Computed values

| crystal | symmetry | theory | remark | result |
|---|---|---|---|---|
| AuHg2 | No. 194 | r2SCAN+rVV10 | - | magnetic moment 0.0 μB/atom |
| double perovskite La2CoTiO6 | - | r2SCAN+U | - | bulk modulus 165 GPa |
| WB2S4(10-13) | No. 174 | r2SCAN+rVV10 | perhaps lowered by a distortion | surface energy 1.1 J/m2 |
| Ba16PbPt7O24 | No. 38 | DFT-r2SCAN | - | density 8.01 g/cm³; energy above competing phases 13 meV/atom; cohesive energy 5.17 eV/atom |